r2SCAN run on LaPdGa3 intermetallic in Cmcm, #63 finished: mean Bader effective charge QB of La = 1.52 e, mean Bader effective charge QB of Pd = -0.94 e, mean Bader effective charge QB of Ga = -0.20 e
r2SCAN run on tetragonal germanium monoarsenide finished: unscreened Drude ħω_p = 7.94 eV, unscreened plasma energy (minimum over polarisation directions) = 2.81 eV, lowest bulk plasmon energy = 17.93 eV, onset of interband transitions = 0.98 eV, solar absorptance αs (opaque) = 36 %, visible light transmission (VLT) through a 10 nm film = 15 %
r2SCAN run on gold indium antimonide (Au2InSb) in R-3m, #166 finished: reflectance at 450 nm = 78 %, reflectance at 550 nm = 79 %, reflectance at 633 nm = 79 %, reflectance at 650 nm = 80 %
r2SCAN run on Zn7GaAl4 intermetallic in P-3m1, #164 finished: plasma energy ħω_p = 9.53 eV, root-mean-square Fermi velocity = 13.7 ×10⁵ m/s, bulk resistivity × electron mean free path = 7.87 ×10⁻¹⁶ Ω m², smallest intraband plasma frequency = 9.16 eV, Drude plasma energy (maximum over directions) = 9.70 eV, ρ0λ along the best axis = 7.47 ×10⁻¹⁶ Ω m²
r2SCAN run on Ba2P6O17 in P21/c, #14 finished: convex hull distance ΔE_hull = 28 meV per atom, crystal binding energy relative to isolated atoms = 5.45 eV/atom, volumetric mass density = 2.68 g/cm³
r2SCAN run on Y3Pt8In intermetallic in R3m, #160 finished: V/N = 18.5 Å^3/atom
r2SCAN run on La2CoGa intermetallic in Cmcm, #63 finished: mean Bader effective charge QB of La = 1.05 e, mean Bader effective charge QB of Co = -0.97 e, mean Bader effective charge QB of Ga = -1.12 e
r²SCAN+rVV10 run on C13H10Cl2N2O in C2/c, #15 finished: V/N = 10.5 Å^3/atom